ZrAsO4 in Cm; DFT (r2SCAN); second-order elastic constant C44 35.4 GPa; second-order elastic constant C55 28.7 GPa; second-order elastic constant C66 45.6 GPa; second-order elastic constant C15 -3.4 GPa; second-order elastic constant C25 -13.2 GPa; second-order elastic constant C35 -24.5 GPa
YTe₂ (yttrium telluride) in P4/nmm; r²SCAN+rVV10; axial strain ε_a (%) at a volume strain of 1% 0.33; Δc/c_0 in percent at a ΔV/V_0 of 1% 0.35
LaB₃O₆ in P2₁/c; DFT (r2SCAN); formation energy relative to the convex hull 2 meV/atom; cohesive energy 6.94 eV atom⁻¹; calculated density 4.88 g/cc [observed: LaB3O6 (C2/c): density = 4.219 g/cm³ (single crystal, calculated from X-ray cell)]
BaVN₂ (barium vanadium nitride) in Cmce, evaluated at temperature T = 300 K; DFT (r2SCAN); κ_L along a in a single 100 nm grain 3.5 W/m-K; phonon thermal conductivity in the b direction inside one 100 nm grain 1.4 W/m-K; κ_L along c in a single 100 nm grain 3.7 W/m-K